DFT results

Crystal  Symmetry  Case  experiment  Theory  Formation enthalpy [eV atom⁻¹]
RhMo$_4$B$_4$  C2/m, no. 12  -  -  DFT-r2SCAN  -0.46
In$_4$NiC$_2$  P-3, no. 147  no spin  -  DFT-r2SCAN  -0.04
In$_9$Ti$_{10}$Ge$_{10}$  P2$_1$, no. 4  -  -  DFT-r2SCAN  -0.43
SnGaO$_2$  C2/m, no. 12  -  -  r2SCAN+rVV10  -1.65
Mo$_2$Te$_3$  P6$_3$/mcm, no. 193  -  -  r2SCAN+rVV10  -0.04
KSbS$_2$  C2/c, no. 15  -  -  r2SCAN+rVV10  -0.87
Sr2ZnN2  I4/mmm  -  -  DFT-r2SCAN  -0.72
ordered Hf$_{0.5}$Ti$_{0.5}$F$_3$  Fm-3m, no. 225  -  -  r2SCAN+U  -3.79
MoCrYN$_4$  Pnma, no. 62  -  -  DFT-r2SCAN  -1.00
Sc2Ti3IrO12  P321  -  -  r2SCAN+U  -2.90
HfZrSnO5  P21/c  -  -  r2SCAN+rVV10  -3.22
V$_2$NiO$_5$  Cmcm, no. 63  -  -  r2SCAN+U  -2.13
Al$_2$WAs$_4$  P1, no. 1  -  -  r2SCAN+rVV10  -0.28
Ga$_2$BeS$_4$  I-4, no. 82  -  -  r2SCANh  -0.97
La3Mn2N6  I4/mmm  -  -  DFT-r2SCAN  -1.12
CuAuSe  Pnma  -  -  r2SCAN+rVV10  -0.05
Cu$_2$Ni$_3$W  C2/m, no. 12  -  -  DFT-r2SCAN  -0.03
WIn$_2$O$_7$  P-1, no. 2  -  -  r2SCAN+rVV10  -1.87
LaCr3  Cmcm  -  -  DFT-r2SCAN  0.06
CuWSi  Pbcm, no. 57  -  -  DFT-r2SCAN  -0.10
AlGa$_2$Fe  Cmcm, no. 63  -  -  DFT-r2SCAN  -0.06
CdCuO$_2$  C2/m, no. 12  -  -  r2SCANh  -0.98
tricopper silicide (Cu$_3$Si)  Pm-3m, no. 221  no spin  Cu3Si (phase not stated): formation enthalpy -13.6 kJ/mol  DFT-r2SCAN  -0.04
InRuCaGe$_2$  P2$_1$/m, no. 11  no spin  -  DFT-r2SCAN  -0.42